Crystal & Symmetry & Case & Functional & Remark & Result \\
\hline
reaction SiH3CH3* → CH3* + SiH3* on Ni-terminated δ-Ni2Si(100) (axes b < a < c) precovered with 13.4 Si per nm² & - & 1.05 nm² cell & optB88-vdW//rev-vdW-DF2 & the same calculation in rev-vdW-DF2 missed its lab check on clean surfaces' barriers; the surface itself rearranges; it binds differently on the clean surface; the clean surface's value is doubtful & change in transition-state energy from the clean surface, with both energies relative to the gas 1.89 eV \\
hydrogen-covered Si(001) with a (2×1) reconstruction & - & neutral Al atom on Si's site, 2.36 nm² cell & HSE06-D3(BJ)//r2SCAN+rVV10 & r2SCAN+rVV10 missed its lab check; a state is metallic, and so sensitive to the k-mesh; its electronic state is in doubt & segregation energy from the ninth atomic layer to the top atomic layer (negative if favourable) -0.06 eV; segregation energy from the ninth atomic layer to the third atomic layer (between the dimer rows), negative if favorable -0.21 eV; ΔE_seg, 9th-to-3rd-layer under-row site, negative = favorable 0.20 eV; E(layer 4, between dimer rows) − E(layer 9), negative if favorable -0.09 eV; layer-9-to-layer-6 segregation energy, negative for favourable segregation -0.02 eV; segregation energy from the ninth atomic layer to the top atomic layer, with that site's H gone to the gas as ½ H2 (negative if favourable) -0.44 eV \\
fluorinated ZnO(10-10) surface of wurtzite, 11.9 F per nm² & - & O atom (bonded to H and C; donating an H bond to O) of intact adsorbed hexafluoroacetylacetone (enol), coverage 0.75 per nm² & r2SCAN ΔSCF on r2SCAN+rVV10 geometries & not checked against measurements; the surface is metastable, as it has a lower form; at best metastable, as a reacted form is lower; a bond of the surface opens & initial-state part of the O 1s shift (relative to O bonded to H and C in gaseous Hhfac) 1.51 eV \\
Si substituting for Co at the coincidence interface of B20 CoSi(001) with Ru(0001) & - & one antisite atom per 0.96 nm², matched at 5:15 surface cells, rotated by 11.6°, Ru strained by 2.5% and -1.4% & r²SCAN & not checked against measurements; an idealized interface, with no sites tried inside the Ru; r2SCAN probably overstates its magnetism; the host has moments that may be an artifact; the interface was relaxed in a higher electronic state; the conductor would break within itself first & free-surface segregation energy from a substitutional site in bulk CoSi (negative if bound) (antisite atom on the Ru fracture surface) -2.93 eV \\
NbAl3 & I4/mmm & dissolved Ag, rich limits set by the pure elements or spontaneous vacancies, ignoring other compounds & RPBE on r2SCAN geometries & the same calculation in r2SCAN missed its lab check & equilibrium activation energy for diffusion by the Al vacancy mechanism, relative to its most stable site (Nb-rich limit) 3.00 eV; Q (V_Al mechanism, equilibrium, Al-rich, from the most stable site) 3.83 eV \\
clean Cu(111) + 9.1 O/nm² & - & recoil ejection of Cu from the surface, kick along the outward normal to the Cu atom, which has 6 Cu-Cu and 2 Cu-O bonds to the surface and lies 0.75 Å below the highest atom, 0.66 nm² cell at 0 K, one trajectory after a recoil of 7.825 eV & r2SCAN molecular dynamics & may be off, as the trajectory didn't conserve energy well & PE gain (t = 108.06 fs) 5.82 eV; PE gain (t = 135.06 fs) 5.87 eV; PE gain (t = 162.06 fs) 5.92 eV \\
hydroxylated rutile SnO2(110) with 4.7 terminal OH and 4.7 bridging OH per nm² & - & reaction O-H* + ZnMe2 → O-ZnMe* + CH4 (first ligand exchange), 1.29 nm² cell & RPBE//r2SCAN+rVV10 & r2SCAN+rVV10 missed its lab check on barriers; sensitive to the slab's thickness & forward reaction barrier from the adsorbed state 0.51 eV; energy of the transition state above the separated reactants 0.85 eV; reverse activation energy from the adsorbed products 1.70 eV; maximum uphill energy along the full pathway through desorption, from any state to any later one 0.85 eV \\
gallium(III) nitride & - & (Fe_Ga + H_i) complex, in its lowest form at each charge & DD-r2SCAN & not checked against measurements & algebraically smallest eigenvalue of Pij, the elastic dipole tensor, in the 0 charge state (positive if the crystal expands) 7.9 eV; intermediate eigenvalue of the elastic dipole tensor in charge state 0 (positive for lattice expansion) 8.5 eV; largest eigenvalue of the defect force-dipole tensor at charge 0 (positive when the defect expands the lattice) 13.3 eV \\
otherwise unpassivated GaSb(110) surface & - & reaction SH* → S* + H* (decomposition of an adsorbed fragment; the group's H moves to a surface Sb atom that is three or more bonds from its site, and its S atom bonds to a surface Sb atom that is bonded to its site) at two bonded surface atoms (Ga-SH and Sb-H), 1.58 nm² cell & transition-state theory on RPBE//r2SCAN+rVV10 & r2SCAN+rVV10 missed its lab check on barriers & log10 of the rate coefficient for crossing the barrier, in s⁻¹, at 400 °C 0.2; log10 of the rate coefficient for crossing the barrier, in s⁻¹, at 550 °C 2.5; log10 of the rate coefficient for crossing the barrier, in s⁻¹, at 700 °C 4.0 \\
Si(100)-(2×1), with one Cl on each dimer atom & - & etch step F(g) → F (on the site's own Si), with the surface's Si-Si (the named bond) parted (the first reaction of F• near the Si-Si back bond of (*Si)2SiCl2; once the site has reacted with 1 Cl2), 1.18 nm² cell & HSE06-D3(BJ)//r2SCAN+rVV10 with a ωB97M-V cluster correction & not checked against measurements; includes the strain of a crowded layer; its electronic state is in doubt & reaction energy ΔEr from the isolated reactants to the product -4.48 eV \\
interstitial O in amorphous InGaZnO4 of low density (5.53 g/cm³) & - & at a site where it rests at charge 0 as a peroxide ion, with O bonded to Ga at 1.94 Å, In at 2.19 Å, and O bonded to Ga at 2.02 Å, In at 2.14 Å & r²SCAN & a learned potential made the glass; not checked against measurements, and a related check on crystals missed; a single hole may be bound too weakly; one site in one model & correlation energy U including structural relaxation -0.32 eV \\
aqueous-phase oxidation of SiHF-Si at its Si-Si bond (edge site, H-passivated Si10 cluster, (100) model) by H2O2 with F⁻ & - & 3 further explicit waters, etchant at 1 mol/L, its parts already together, multistep oxidation & ωB97M-V/SMD//B3LYP-D4 & this method missed its lab check; B3LYP-D4 and ωB97M-V disagree, so the saddle may be misplaced & gas-phase electronic component of the free-energy barrier at 25 °C 74.5 kJ mol⁻¹; solvation contribution to the Gibbs free energy of activation (implicit solvent, 25 °C) 6.7 kJ mol⁻¹; ZPE correction to the activation free energy at 25 °C -11.2 kJ mol⁻¹; ΔH_therm contribution to ΔG‡(25 °C) -0.9 kJ mol⁻¹; entropic barrier −TΔS‡ at 25 °C 0.8 kJ mol⁻¹ \\
zircon-type ZrSiO4 & - & (La_Zr + N_O) complex, charge 0, spin 1, about Cs symmetry, nucleus: N with 1 Si at 1.79 Å, 1 Zr at 2.29 Å and 1 La at 2.67 Å, part of the defect and with the most spin & HSE & the ground state is unsure & atomic p spin population ρp (PAW sphere) 1.108 electrons \\
amorphous ternary oxide containing indium and zinc in a mole ratio of 1 to 3 & - & Zn atom (bonded to 4 O; 2.77 Å from the defect) at interstitial H (charge +1; as a hydroxyl; nearest metals Zn at 2.3 Å, Zn at 2.5 Å, Zn at 2.5 Å, Zn at 2.5 Å and In at 2.6 Å) & LAK on r2SCAN geometries & such values missed their lab check; a learned potential made the glass & ⁶⁷Zn NQCC (C_Q) 5.2 MHz \\
rutile (titania) & - & Co_Ti, charge +1, spin 1, about C1 symmetry, nucleus: O with 3 Ti at 1.87 to 2.01 Å, 2.79 Å from the atom with the most spin & PBEsol on HSE06 geometries & this charge is never the stable one & a_iso(¹⁷O) -1.42 MHz; anisotropic ¹⁷O hyperfine coupling constant b (A∥ = a + 2b) -1.38 MHz; ¹⁷O quadrupole coupling constant -1.52 MHz; site spin magnetisation (Voronoi-cell integration) 0.016 electrons \\
h-BN & P63/mmc & N on B's site, at the measured lattice, charge +1, spin 1/2, about D3h symmetry, nucleus: N with 1 N at 1.38 Å and 2 B at 1.48 Å, 1.38 Å from the atom with the most spin, mean of 3 alike & r2SCAN on HSE06 geometries & - & ¹⁴N quadrupole coupling constant e²qQ/h 5.52 MHz; site spin magnetisation (Voronoi-cell integration) 0.109 electrons \\
reactant complex of the gas-phase oxidative addition Rh(C2H4)(acac) + N2H4 → Rh(C2H4)(acac)(NH2)2 & - & singlet; acac: acetylacetonate & PW6B95-D3(BJ)//ωB97X-D3(BJ) & not checked against measurements & enthalpy change from the free reactants at 298 K -149.2 kJ mol⁻¹ \\
α-cristobalite SiO2(101) with 4.9 NH2 per nm² & - & etch step (*O)3Si(NH2) + HF(g) + H2O(g) → (*O)3SiF + H2O(g) + NH3(g) (HF replacing NH2, with H2O as the proton's relay), 1.63 nm² cell & rev-vdW-DF2//r2SCAN+rVV10 & r2SCAN+rVV10 missed its lab check on barriers; the surface is metastable, as it has a lower form & ΔE‡ relative to the adsorbed reactants 0.74 eV; ΔETS vs. isolated reactants -0.54 eV; reverse activation energy relative to the adsorbed products 0.87 eV; largest forward energy span between any two states of the reaction profile, including desorption 0.81 eV \\
amorphous In-Ga-Zn-O (In:Ga:Zn = 3:1:1) & - & O atom (bonded to 2 In and 1 Ga; 3.52 Å from the defect) at interstitial H (charge -1; as a hydroxyl; nearest metals Zn at 2.3 Å, In at 2.4 Å, In at 2.5 Å, In at 3.0 Å and In at 3.2 Å) & HSE06 on r2SCAN geometries & such values missed their lab check; a learned potential made the glass; it may ionize in a larger cell; metals trap two of the electrons, and in HSE06 such forms are almost never as stable as charge +1 & ¹⁷O NMR quadrupolar coupling parameter C_Q 4.87 MHz \\
F interstitial at the coincidence interface between tetragonal MoSi2(110) and N-terminated TaN(0001) (WC structure) & - & one solute atom per 0.71 nm², matched at 4:9 surface cells, rotated by 0.1°, TaN strained by 2.8% and 2.5% & r²SCAN & not checked against measurements; an idealized interface, with no sites tried inside the TaN; the fracture surfaces are metastable; the host has moments that may be an artifact & free-surface segregation energy (interstitial, bulk MoSi2 reference, solute on the MoSi2 fracture face, negative = binding) -7.21 eV \\
amorphous ternary oxide containing gallium and zinc in a mole ratio of 1 to 2 & - & Zn atom (bonded to 4 O; 3.65 Å from the defect) at an O vacancy (charge +2; the missing O was bonded to 4 Zn; nearest metals Zn at 2.2 Å, Zn at 2.6 Å, Zn at 2.8 Å, Ga at 3.1 Å and Zn at 3.3 Å) & LAK on r2SCAN geometries & such values missed their lab check; a learned potential made the glass; includes a lasting rearrangement of the glass & ⁶⁷Zn NQCC (C_Q) 25.6 MHz \\
Sn-doped GaAs (F-43m, 3.4×10²⁰ cm⁻³, 1.56% of As sites substituted) & - & periodic array of neutral dopants, at the undoped r2SCAN lattice, no spin-orbit coupling & TASK on r2SCAN geometries & not checked against measurements; its carriers are neither clearly free nor bound; the valence band edge is ill-defined & calculated mean height above the valence band edge of the impurity band in the forbidden gap 0.07 eV; calculated lowest energy of the dopant-induced band in the gap, referenced to the top of the valence band 0.01 eV; calculated high-energy edge of the impurity band in the forbidden gap, measured from the top of the valence band 0.19 eV; electron occupancy of the impurity band in the bandgap 72 %; weight of the in-gap impurity states on the Sn site 15 %; total projected weight of the in-gap impurity states on Sn's neighbors 13 % \\
m-hafnia & - & (Si_Hf + Li_i) complex, charge 0, spin 1/2, about C1 symmetry, nucleus: O with 1 Li at 1.90 Å and 3 Hf at 2.12 to 2.21 Å, 2.73 Å from the atom with the most spin & HSE & this charge is never the stable one & atomic p spin population ρp (PAW sphere) 0.019 electrons \\
In2O3 (Ia-3) with Cl on 1.04% of the O sites (4.8×10²⁰ cm⁻³) & - & periodic array of neutral dopants, at the undoped r2SCAN lattice, no spin-orbit coupling & TASK on r2SCAN geometries & the same calculation in HSE06 missed its lab check & calculated band gap change of the undoped host at the same electron concentration in a jellium background -0.025 eV; absorption-edge upshift ΔE (undoped host + jellium, same electron concentration n) 0.746 eV; optical effective mass of the undoped host with the same number of electrons added in a jellium background 0.344 mₑ; unscreened plasma frequency of the undoped host with the same number of electrons in a jellium background 1.38 eV \\
PF dissociation (PF* → F* + P*) on NiSi(010), Ni/Si-terminated, b < a < c & - & - & rev-vdW-DF2 & this method missed its lab check & activation barrier relative to the adsorbed reactant 0.69 eV \\
monolayer PbSnSeTe in the SnS structure (Sn, Te above, Pb, Se below) & - & uniform polarization reversal at fixed lattice, s is the path length over all atoms & r2SCAN+rVV10 & not checked against measurements & cation off-centring along the armchair axis at path coordinate s = 0.31 Å -0.09 Å; cation off-centring along the armchair axis at path coordinate s = 0.36 Å -0.12 Å; cation off-centring along the armchair axis at path coordinate s = 0.4 Å -0.14 Å \\
ceria (cerium dioxide) & #225 & Pd_i & HSE & this charge state isn't settled & nearest-neighbour Pd–O distance, charge state +6 1.96 Å; nearest-neighbour Pd–O distance, charge state -2 2.46 Å \\
Si-terminated HfSi(210) (axes b < c < a) step SiN(CH3)2* + H* → HN(CH3)2* + Si* & - & - & harmonic transition-state theory on rev-vdW-DF2 & this method missed its lab check on barriers & log10 of the site-normalized forward rate constant in s⁻¹ at unit coverages, 200 °C -3.1; log10 of the site-normalized forward rate constant in s⁻¹ at unit coverages, 300 °C -0.2; log10 of the site-normalized forward rate constant in s⁻¹ at unit coverages, 400 °C 1.9; log10 of the reverse rate constant in s⁻¹ at 300 °C, per site at unit coverages -0.5 \\
reaction MoF6* + SiI3* → MoF5* + SiFI3* on Si-terminated hexagonal MoSi2(10-11) & - & - & r2SCAN+rVV10//rev-vdW-DF2 & the same calculation in rev-vdW-DF2 missed its lab check; the surface itself rearranges; an adsorbate has partly split; a much lower path may exist; only an estimate, as no saddle converged; further bonds break past the saddle & E_act vs. separately adsorbed reactants 2.30 eV \\
tantalum mononitride & #189 & vacancy-mediated Mg diffusion, on Ta's site, paired with a vacancy of Ta & PBEsol on r2SCAN geometries & the same calculation in r2SCAN missed its lab check; may not be converged with the cell's size & Q at fixed vacancy concentration 4.48 eV \\
reaction Ru(CH2CHCH2)2(cod)* → Ru(cyclo[CCH2CH2CHCHCH2CH2CH])(CH2CHCH2)2* + H* on Ru(0001) precovered with 7.5 CO per nm² & - & 1.59 nm² cell, cod: 1,5-cyclooctadiene & optB88-vdW//rev-vdW-DF2 & the same calculation in rev-vdW-DF2 missed its lab check on clean surfaces' barriers; the barrier may be too high, as the path starts above the reactants' lowest state; any barrier to entering the layer is left out & ETS relative to the gas-phase reactant 0.12 eV \\
gallium(III) arsenide & #216 & cleavage fracture on (111) planes, cut between atomic planes 2.46 Å apart, with Ga outermost on one side and As on the other & PBEsol on rescaled r2SCAN geometries & not checked against measurements & critical stress σc for rigid cleavage, estimated at the r²SCAN peak-stress opening 16.1 GPa \\